Simulation summary

| crystal | space group | system | theory | remark | density of states within about 0.4 eV of the Fermi level [states/eV per atom] |
|---|---|---|---|---|---|
| Sc10Ge4N3 | I4/mmm, #139 | substitutional S on the N site (site 1 of 2), on 1 of 6 sublattice sites | r2SCAN meta-GGA | - | 0.650 |
| ordered W0.25Mo0.75 | Pm-3n, #223 | neutral Mo antisite on the W site, 32-atom supercell | r2SCAN meta-GGA | - | 0.558 |
| Ti4Al5 | I4/mmm | - | r2SCAN meta-GGA | - | 0.730 |
| Sc2Se | P-3m1, #164 | neutral Sc self-interstitial, 27-atom supercell | v2-sregTM | doubtful: a label or description may not fit the structure that was computed | 0.997 |